{"formula": "bare monoclinic HfO2(-111)", "case": "S atom (in F3S; bonded to 3 F, and to O of the surface) of reacted SF4 (split into F3S (on Hf and O) and F (on Hf)), coverage 0.76 per nm²", "xc": "PBEsol ΔSCF on r2SCAN+rVV10 geometries", "remark": "its lab check passed, but had no case like this; other products may be lower; less sure, as electrons probably drifted into a level that the hole pulls down", "S 2p3/2 binding energy (referenced to the vacuum level of the adsorbate-free surface, calibrated to one measured line) [eV]": 174.23}